First-principles data

| formula | functional | Ta–N bond distance in the adsorbate [Å] |
|---|---|---|
| Ta(CH3OH)(CH3O)3(NH) adsorbed on N-terminated ε-TaN(10-11) | rev-vdW-DF2 | 2.03 |